Crystal	Case	Functional	Intensity-weighted average harmonic wavenumber [cm-1]
H/Si(110) (H-capped everywhere but the reacting site)	band of the Si-H stretch of SiH bonded to three Si (2 modes per cell) at the reacting site before the step Cl* + H* → HCl(g) (at two bonded surface atoms (Si-Cl and Ge-H)), cell covering 1.3 square nanometres	DFT-PBEsol	2106